Simulation summary

A neutral missing Co atom (site 1 of 4) in ordered Ta$_{0.25}$Nb$_{0.75}$Co$_2$ in P3m1 (36-atom cell, from the pure elements) was studied in DFT-PBEsol, where its defect formation energy equals 2.3 eV. Within DFT (r2SCAN), a neutral N interstitial in Mn$_6$N in C2/m (28-atom cell, Mn-rich) is found to have a defect formation energy of -2.5 eV. A neutral missing Zn atom (next to 4 Te) in Hg$_3$Zn$_2$SeTe$_4$ in Imm2 (30-atom cell, from the pure elements) was studied in PET-OMat-S (machine-learned potential), where its defect formation energy equals 1.9 eV. Within DFT-PBEsol, a neutral Fe antisite on the Ta site in Ta$_4$FeP in P4/mcc (24-atom cell, from the pure elements) is found to have a defect formation energy of 1.0 eV. A neutral Pt antisite on the Ge site in ScPtGe in Pnma (24-atom cell, from the pure elements) was studied in optB88-vdW (remark: doubtful: it includes the strain energy of another functional's geometry), where its defect formation energy equals 0.3 eV. Within MACE-MPA-0 (machine-learned potential), a neutral missing Al atom in Sc$_2$GaAlN$_4$ in I$\bar{4}$ (32-atom cell, from the pure elements) is found to have a defect formation energy of 7.8 eV. Within DFT-PBEsol, a neutral O interstitial in Ta4Rh3 in P6/mmm (28-atom cell, Ta-rich) is found to have a defect formation energy of -2.7 eV. Within r2SCAN+SOC, a neutral missing As atom (site 1 of 3) in Ba$_2$Ag$_6$As$_5$ in I4/mmm (26-atom cell, from the pure elements) (remark: doubtful: it includes the strain energy of another functional's geometry) is found to have a defect formation energy of 1.2 eV.